Simulation summary

When Hf2CAs [P6_3/mmc, #194] (+2% (0001) biaxial strain, out-of-plane dimension fixed) is calculated with PET-MAD-S 1.6 (machine-learned potential), the energy relative to the unstrained cell is 13.60 meV/atom and the mean in-plane stress, positive in tension is 6.690 GPa.

When Zn5MgSe2Te4 [P3m1, #156] is calculated with PET-OMat-S (machine-learned potential), the shear modulus (Hill average) is 19.64 GPa, the Young's modulus (Hill average) is 51.19 GPa, the elastic constant C11 is 70.19 GPa, the elastic constant C12 is 32.57 GPa, the elastic constant C13 is 24.55 GPa and the elastic constant C33 is 87.37 GPa.

We ran hybrid DFT (HSE06) on InSbS2 [R3m, #160] (under biaxial strain of +0.75% in the (0001) plane) (remark: doubtful) and found that its mean electron effective mass is 0.29 electron masses.

When BiTi [P6_3/mmc, #194] (atoms initially in the NiAs-type arrangement) is calculated with DFT (PBEsol), the density of states within about 0.2 eV of the Fermi level is 0.944 states/eV per atom, the mean Fermi velocity is 2.221 10⁵ m/s and the energy relative to the CsCl type structure is -142.1 meV/atom.

We ran DFT (PBEsol) on MnFePd3Ni3 [C2/m] and found that its formation energy is -0.07 eV per atom.

We ran DFT (r2SCAN) on WMgCd2O6 [P2_1/c, #14] and found that its formation energy is -2.10 eV per atom.

When Pb7S3Se3Te [R3m, #160] is calculated with DFT (PBEsol), the computed band gap is 0.25 eV.

When In4GaP4Bi [R3m, #160] is calculated with DFT (PBEsol), the volume is 26.5 Å³ per atom.